First-principles data

- Sr2CuO3 [Immm], +2% uniaxial strain along [001], other dimensions held: PET-MAD-S 1.6 (machine-learned potential) lowest ω_opt(Γ) (< 0 if imaginary) 116.8 cm^-1